Crystal; Symmetry; System; Theory; Remark; Result
monoclinic BiSc5Te4; No. 12; P_Te center (site 1 of 2), sublattice concentration 1/12; HSE06; -; density of states within about 0.4 eV of the Fermi energy 0.436 states/eV per atom
orthorhombic Al4Ni3Co; No. 47; Li_Ni center (site 2 of 2), sublattice concentration 1/12; HSE06; doubtful: the cells may be in different spin or electronic states, so their differences needn't come from the stated change; "density of states within about 0.4 eV of the Fermi energy 0.225 states/eV per atom; net spin magnetic moment per cell 7.831 μ_B"